Simulation summary

Compound & Functional & Remark & Segregation energy relative to the most stable site in bulk Ru (negative = favourable) [eV] \\
\hline
N diffusion along the Σ7 (0001) twist grain boundary in hcp Ru & RPBE & the same calculation in r2SCAN missed its lab check & -1.37 \\